DFT results

Crystal, Space group, System, Functional, Result
C₁₁H₁₃ClN₂O₂, P2₁, -, r2SCAN+rVV10, m_h* along b 2.2 m0
LaAg2Sn, Fm-3m, -, r2SCAN, compression modulus 73 GPa
MgV₂O₁₀P₂, P1, -, r2SCAN+U, elastic constant C44 77.0 GPa; elastic constant C55 59.1 GPa; elastic constant C66 47.2 GPa; elastic constant C14 13.2 GPa; elastic constant C15 1.8 GPa; elastic constant C16 -3.8 GPa
URbBr₄, C2/c, -, r2SCAN+U shifted to the HSE06 gap, refractive index along the c axis at 589 nm 1.05; refractive index along a* (λ = 589 nm) 1.91; refractive index n along [010] at λ = 589 nm 1.94
Co₂LaSb₂, I4/mmm, 121Sb Mössbauer resonance, r2SCAN, quadrupole coupling eQV_zz at the Sb site -9.05 mm/s; main component V_zz of the EFG tensor at Sb 20.6 ×10²¹ V/m²; Sb quadrupolar asymmetry parameter η_Q 0.00
SrCa2GaO, P4/mmm, -, r2SCAN, Re ε_r at 633 nm wavelength 6.9; imaginary part of the dielectric constant at a wavelength of 633 nm 8.0
CuPt₃La₂P₄, P4̄m2, -, r2SCAN, main component V_zz of the EFG tensor at La 2.79 ×10²¹ V/m²; La quadrupolar asymmetry parameter η_Q 0.49; magnitude of C_Q(La) 13.9 MHz; highest-frequency La NQR line 2.90 MHz; main component V_zz of the EFG tensor at Cu 0.48 ×10²¹ V/m²; Cu quadrupolar asymmetry parameter η_Q 0.00
MgIn4S7, P-3m1, -, r2SCAN+rVV10, electron mass m* in the basal (ab) plane 0.31 m0; c-axis electron effective mass 4.5 m0
Hf₂BC, Cmcm, -, r2SCAN, average volume of hafnium atoms by Bader partitioning 12.4 Å^3; average volume of boron atoms by Bader partitioning 12.4 Å^3; average volume of carbon atoms by Bader partitioning 14.2 Å^3
GaPdAc, P6̄m2, -, r2SCAN, formation energy -0.84 eV/atom
InZn₁₆Zr₂, R3m, -, r2SCAN, reflectivity for light of wavelength 450 nm 60 %; reflectivity for light of wavelength 550 nm 55 %; reflectivity for light of wavelength 633 nm 57 %; reflectivity for light of wavelength 650 nm 57 %
NbTiCoO₆, P4₂nm, -, r2SCAN+U, valence-band separation E_v1 − E_v2 0.00 eV
BaC₈, P6/mmm, -, r2SCAN, main component V_zz of the EFG tensor at Ba -23.5 ×10²¹ V/m²; Ba quadrupolar asymmetry parameter η_Q 0.00; magnitude of C_Q(Ba) 134 MHz; highest-frequency Ba NQR line 67.1 MHz
Lu₆SeO₁₂, R3̄, -, r2SCAN, valence-band separation E_v1 − E_v2 0.00 eV
Sn₄InAg₃Ca₂, P4̄m2, 119Sn Mössbauer resonance, r2SCAN, site-averaged isomer shift δ_IS (CaSnO₃ or SnO₂ reference) 2.01 mm/s
C₁₁H₁₁NO₆, P1̄, -, HSE06, calculated minimum vertical gap between the valence and conduction bands 4.23 eV; calculated E_g (with SOC) 4.13 eV